- NbO(OH)₂-NHNbO(OH)₂ + H₃O⁺ acid hydrolysis reaction (aq, Nb–N cleavage, cluster model of oxidized Nb nitride surface), hydrolysis in 1 M etchant with 3 extra explicit solvent waters: LC-ωPBE-D3(BJ)/SMD//B3LYP-D4 (remark: this method missed its lab check; the metal has fewer neighbors than in many solids, so may react far more easily than its film; the metal may hold too few waters; ωB97M-V's barriers on metals are below measured ones; forms with a further bridge, which can be much lower, were left out) Δ‡G at 25 °C (greatest increase from the reactants or any preceding local minimum) 26.7 kJ/mol, log10(k_Eyring/s⁻¹) per bond at 25 °C with 1 mol/L etchant 8.1